optB88-vdW predicts that Sn_Sb in orthorhombic MgCuSb [No. 62] (1 in every 16 substituted) has a mean density of states in a window of roughly ±0.4 eV centred on E_F of 0.157 states/eV per atom.
PBEsol predicts that monoclinic Sc6HfZrO2 [No. 8] has an enthalpy of formation of -1.22 eV atom⁻¹.
optB88-vdW predicts that Ag_Cd (site 2 of 5) in trigonal ordered Cd0.625Zn0.375S [No. 156] (1 in every 15 substituted) (remark: doubtful: it includes the strain energy of another functional's geometry) has a substitution energy E_sub of 1.91 eV.
MS1 predicts that a (010)-oriented orthorhombic Zn3S2Te surface [No. 44] (film 11.9 angstroms in thickness) has a valence band maximum below the vacuum level of 5.14 eV.
r²SCAN predicts that In3GaAl2N6 [C2] has a theoretical E_g^dir of 1.441 eV.
MS1 predicts that Pd substituting for Ru in Ru3Sn7 [Im-3m] (1 in 12) (remark: doubtful: it includes the strain energy of another functional's geometry) has a substitution energy E_sub of -0.96 eV.
LDA predicts that O_N (site 3 of 3) in trigonal Ti8Al2CN5 [No. 164] (20% O doping) has a mean density of states in a window of roughly ±0.4 eV centred on E_F of 0.394 states/eV per atom.
HISS gives a 2D sheet of rhombohedral ZrTeHI [No. 160] (1-layer) a theoretical energy band gap of 2.48 eV.
PBEsol gives Tl_Sn in a sheet of SnPS3 (25% Tl doping) a total spin magnetic moment of the cell of 1 Bohr magnetons and a maximum spin magnetic moment on a single atom of 0.189 Bohr magnetons.
HSE06 gives a (100)-oriented tetragonal Pb4SnSe2Te3 surface [No. 107] (film 6.7 angstroms in thickness) a mean NN distance of 2.845 Å, a slab thickness d between the centres of the outermost atoms of 4.571 Å and a closest atom–atom distance of 2.616 Å.
PBEsol predicts that cubic TiMnFeAl [No. 216] has a mean density of states in a window of roughly ±0.2 eV centred on E_F of 0.945 states/eV per atom, a Fermi-surface average of v_F of 1.726 10⁵ m/s, a spin polarisation near the Fermi level of -92.82 %, a polycrystalline shear modulus in the Voigt-Reuss-Hill approximation of 95.71 GPa, a modulus of elasticity (Hill average) of 245.6 GPa and a second-order elastic constant C11 of 281.0 GPa.
HSE06 predicts that neutral V_P (site 2 of 3) in orthorhombic Ga8P6AsSb [No. 38] (pure-element reservoirs, 32-atom supercell) (remark: doubtful: it includes the strain energy of another functional's geometry) has an energy of formation of 4.03 eV.
HSEsol gives orthorhombic ZrRh8Sb2 [No. 71] a mean density of states in a window of roughly ±0.4 eV centred on E_F of 0.516 states/eV per atom.
r2SCAN+rVV10 gives Se_Zn in tetragonal Cu2ZnSnS4 [No. 121] (1 in every 4 substituted) a substitution energy E_sub of 3.66 eV.
SevenNet-l3i5 (machine-learned potential) gives TiCoAl [P63/mmc] a polycrystalline shear modulus in the Voigt-Reuss-Hill approximation of 42.11 GPa, a modulus of elasticity (Hill average) of 116.7 GPa, a second-order elastic constant C11 of 251.3 GPa, a second-order elastic constant C12 of 170.2 GPa, a second-order elastic constant C13 of 106.6 GPa and a second-order elastic constant C33 of 262.9 GPa.
PBEsol gives the (010) surface of Ga2SeTe2 [Cc] (7.0 Å film) a CBM depth below vacuum of 3.90 eV.